At the transition-state theory on rev-vdW-DF2//r2SCAN+rVV10 (no better than guessing on published processes) level, the initial uptake of MoO2Cl2 after the inhibitor (dimethylamino)trimethylsilane (100 Pa; a full layer wherever it stays) on Si(100)-(2×1), with one OH and one H on each dimer, and every OH on the same side of the row versus amorphous HfO2 with 6.7 OH per nm² (at 10 Pa precursor) (remark: this method missed its lab check on sticking probabilities; first steps on ideal surfaces, not a film's selectivity; one patch of a glass that a learned potential made; this approach missed its lab check on selectivity; uptake on hydroxylated Si may be too low) shows a log10 of the uptake rate on hydroxylated Si over that on HfO2 (250 °C) of -20.9.